## a-Al₂O₃ (7.2 OH/nm²), reaction [C4H10N]* + MoO2Cl2 → Cl* + [C4H10N]MoO2Cl* at a full inhibitor layer of butylamine (bound by BuNH2 + OH* → C4H10N* + H2O; 3.6 per nm²), less one molecule per cell,, 1.11 nm² cell, gas at 10 Pa
transition-state theory on HSE06-D3(BJ)//r2SCAN+rVV10 results
remark: not checked against measurements; an unconfirmed saddle; one patch of a glass that a learned potential made; other bonds change too; the slab has a lower form; with estimated vibrations
log10 of the rate constant of the reaction from the adsorbed state in s⁻¹ (400 °C): 3.8

## diamond-cubic Ge [Fd-3m], vacancy of Ge next to interstitial F, at the measured lattice, charge -2, spin 1/2, about C1 symmetry
r2SCAN on HSE06 geometries results
remark: probably depends on the cell's size; sensitive to the k-mesh
net spin on all the F atoms: 0.02 electrons
net spin on all the Ge atoms: 0.98 electrons

## Sb on Ga's site in free-standing monolayer GaTe
HSE06 results
remark: such sites, shapes and spins missed their lab check
net spin moment (charge +2): 0.0 μB
distance from the Sb atom to its nearest neighbour, Te (charge +2): 2.77 Å
Bader charge of the Sb atom (charge +2): 0.36 e
net spin moment (charge +1): 1 μB
distance from the Sb atom to its nearest neighbour, Ga (charge +1): 2.74 Å
Bader charge of the Sb atom (charge +1): 0.32 e

## amorphous InGaZnO4, Ga atom (bonded to 4 O; 3.49 Å from the defect) at an O vacancy holding one H (charge -1; as H on metal; the missing O was bonded to 1 Ga and 2 Zn; nearest metals Ga at 1.8 Å, Zn at 2.1 Å, In at 2.5 Å, Zn at 3.0 Å and Zn at 3.4 Å)
LAK on r2SCAN geometries results
remark: such values missed their lab check; a learned potential made the glass; metals trap two of the electrons, and in HSE06 such forms are almost never as stable as charge +1; includes a lasting rearrangement of the glass; the sign means little, as η is near 1
quadrupole coupling C_Q of ⁷¹Ga: 13.6 MHz

## bare Ru(0001), inhibitor layer of trimethoxy(propyl)silane (bound by Si(nPr)(OMe)3 → SiC6H15O3* + ½ H2), 1.57 nm² cell, 0.6 molecules per nm²
r2SCAN+rVV10 results
mean length of the C-Ru bonds to the surface: 2.17 Å
mean length of the O-Ru bonds to the surface: 2.23 Å
mean Bader charge of a molecule's largest adsorbed fragment: -0.31 e
change in the cell's dipole moment from the uninhibited surface (positive if its positive end points outward): 1.10 e Å

## isolated Na⁰–Sn⁰ atom pair, lowest electronic state found, classical scattering by the repulsive part of the potential, Sn striking Na at rest, by laboratory energy
scalar-relativistic r2SCAN results
remark: not checked against measurements
nuclear stopping cross section (at 616 eV): 606 eV Å²
nuclear stopping cross section (at 1849 eV): 1100 eV Å²
nuclear stopping cross section (at 6164 eV): 1780 eV Å²
nuclear stopping cross section (at 18491 eV): 2520 eV Å²

## reaction MoBr4* + Si* → MoBr3* + SiBr* on Mo/Si-terminated tetragonal MoSi2(110)
optB88-vdW//rev-vdW-DF2 results
remark: the same calculation in rev-vdW-DF2 missed its lab check
activation barrier from the separately adsorbed reactants: 1.05 eV

## single H trapped at an O vacancy in amorphous Ga–Zn–O with an Ga:Zn cation ratio of 5:1, charge +1, with H bonded to Ga at 1.60 Å, Zn at 1.84 Å, and 2.58 Å from the nearest O
r2SCAN results
remark: a learned potential made the glass; this method's wavenumbers just missed their lab check
highest harmonic wavenumber of H: 1827 cm-1
Bader charge of H: -0.46 e

## adsorbate-free Mo(110) paired with hydroxylated monoclinic-phase ZrO₂(-111) bearing 4.5 bridging OH per square nanometre, initial uptake of MoO2Cl2 after the inhibitor acetylacetone (enol) (100 Pa; a layer with a one-molecule gap in each cell wherever it stays), precursor at 10 Pa
transition-state theory on r2SCAN+rVV10 (no better than guessing on published processes) results
remark: this method missed its lab check on sticking probabilities; first steps on ideal surfaces, not a film's selectivity; this approach missed its lab check on selectivity; uptake on Mo(110) may be too high; uptake on ZrO2 is rough
log10 of the uptake rate on Mo(110) over that on ZrO2 (250 °C): 0.0
log10 of the uptake rate on Mo(110) over that on ZrO2 (400 °C): 0.0
log10 of the uptake rate on Mo(110) over that on ZrO2 (550 °C): 0.0

## amorphous In-Ga-Zn oxide (In:Ga:Zn = 2:1:1), O atom (bonded to 3 In and 1 Zn; 2.94 Å from the defect) at an O vacancy holding one H (charge -1; as H on metal; the missing O was bonded to 3 In and 1 Zn; nearest metals In at 2.0 Å, In at 2.1 Å, Zn at 2.3 Å, In at 2.5 Å and Zn at 3.3 Å)
HSE06 on r2SCAN geometries results
remark: such values missed their lab check; a learned potential made the glass; it may ionize in a larger cell; metals trap two of the electrons, and in HSE06 such forms are almost never as stable as charge +1; includes a lasting rearrangement of the glass
quadrupole coupling C_Q of ¹⁷O: -2.27 MHz

## the reaction NH* + O* → OH* + N* on Ni/Si-terminated NiSi(111)
optB88-vdW//rev-vdW-DF2 results
remark: the same calculation in rev-vdW-DF2 missed its lab check; a much lower path may exist
activation barrier from the separately adsorbed reactants: 1.28 eV

## gas-phase dissociative ionization e⁻ + GaMe2F → GaMe2 + F⁺ + 2 e⁻
ωB97M-V//ωB97X-D3(BJ) results
remark: not checked against measurements
thermochemical threshold energy at 0 K: 23.24 eV

## Al₅Mo [#167], point defect Moᵢ
PBEsol results
remark: the same calculation in r2SCAN missed its lab check on diffusion in compounds; its lowest form is Mo on Al's site plus Al interstitial; a lower path may exist
migration barrier (in the basal plane): 0.76 eV
activation energy of diffusion, formation plus migration (in the basal plane, stoichiometric crystal at 300 °C): 6.93 eV
migration barrier counted from the lowest metastable state on its path (in the basal plane): 0.54 eV
saddle-point energy relative to the unreconstructed defect (in the basal plane): 0.12 eV
migration barrier (along c): 0.95 eV
activation energy of diffusion, formation plus migration (along c, stoichiometric crystal at 300 °C): 7.13 eV

## Cu [Fm-3m], solute W on the (100) surface, unreconstructed, with the step along [011], on the vicinal (9 -1 1) surface with terraces 11.4 Å wide, one W per 7.6 Å of step, with W in place of a top-layer Cu atom at the step's foot
PBEsol results
height above the unrelaxed step edge: -1.69 Å
offset from the unrelaxed step edge towards the lower terrace: 1.32 Å
shortest W-Cu distance: 2.52 Å

## the gas-phase dissociative electron attachment e⁻ + TiOCl2 → TiOCl + Cl⁻
r2SCAN-D4//ωB97X-D3(BJ) results
remark: not checked against measurements
thermochemical threshold energy at 0 K: 1.20 eV

## vitreous SiO₂, reaction Si-O + CH3OH → Si-OCH3 + H-O of one molecule with one Si-O bond, at one 1.62 Å bond picked for a low product, with the attacked Si bonded to 4 O, and the leaving O to 2 Si at an angle of 143° to the bond, at the transition state
r2SCAN+rVV10 results
remark: a learned potential made the glass
imaginary wavenumber with the rest of the glass held still: 614 cm-1
distance from the attacked Si to the leaving O: 2.09 Å
distance from the attacked Si to the molecule's O: 1.76 Å
distance from the molecule's O to the transferred H: 1.13 Å
distance from the leaving O to the transferred H: 1.30 Å